CeRu4Sn6 (I-42m): theory against experiment

Lattice constant c. Experiment gives 9.752 Å (tetragonal). Calculations give 9.796 Å with r2SCAN.

Debye temperature. In the lab it is 250 K. Calculations give 328 K with r2SCAN.

Lattice constant a. Measurements give 6.881 Å (tetragonal). Calculations give 6.882 Å with r2SCAN.